When zirconium(I) iodide (ZrI) (#129) is calculated with r2SCAN+rVV10, the minimum plasma energy over polarizations is 0.20 eV, the total solar absorptance of a smooth, flat surface is 62 %, the plasmonic quality factor −ε1/ε2 at 1550 nm is 0.43, the spectral reflectance at 1550 nm is 55 % and the absolute reflectance anisotropy between polarizations at 1550 nm is 53 points.
When PtAsS (#187) is calculated with r²SCAN, the ΔHf is 0.05 eV per atom.
When barium disulfide (BaS2) (#15) is calculated with r2SCAN+rVV10, the D_calc is 3.82 g/cm3, the ΔE vs. competing phases is 6 meV/atom and the cohesive energy Ec is 4.48 eV per atom. In the lab, it shows a density of 3.84 g/cm³ (YbS2 type, single crystal, X-ray density, X-ray diffraction).
We ran a constant relaxation time in r2SCAN on Ba2ZnCl6 (Fm-3m) (temperature: 600, doping: 21) and found that its thermopower at 600 K for electron doping of 10²¹ cm⁻³ within the constant scattering time approximation is -51 μV/K and its p-type Seebeck coefficient S (CRTA, p = 10²¹ cm⁻³, T = 600 K) is 184 μV/K.
We ran DD-r2SCANH with spin-orbit coupling on CsSiPTe (#5) and found that its theoretical E_gap is 2.09 eV.
We ran HSE on the rubidium cadmium oxide Rb2Cd2O3 (#14) and found that its theoretical direct gap Eg^dir is 1.95 eV.
We ran r2SCAN+rVV10 on the potassium bromide K5Br7 (#12) and found that its volume is 36.0 A^3/atom.
We ran r2SCAN+rVV10 on GaSeBr (#62) and found that its m*_DOS,e is 0.31 m_e, its effective electron mass mn* in the direction of lowest mass is 0.21 m_e, its heaviest principal electron mass is 0.41 m_e, its CB to CB+1 separation ΔE at the CBM k-point is 0.60 eV, its m*_DOS,h is 2.98 m_e and its effective hole mass mh* along the direction of smallest mass is 0.57 m_e.
When the osmium rhenium oxide OsReO6 (#123) is calculated with r²SCAN, the D_calc is 7.49 g/cm3.
We ran r2SCAN+rVV10 on Y8Ru4N3 (P4mm) and found that its maximum plasma frequency over all directions is 4.30 eV and its difference between the maximum and minimum plasma frequencies is 3.91 eV.
When the lithium scandium indium chloride LiScIn2Cl6 (#225) is calculated with r2SCAN+rVV10 with independent particles and HSE06's gap, at 589 nm, the Δn at 589 nm (for hν < direct Eg) is 0.000 and the index of refraction at λ = 589 nm (if hν is below the direct bandgap) is 2.09.
When intermetallic La2Th (#164) is calculated with r²SCAN, the ΔHf is 0.02 eV per atom.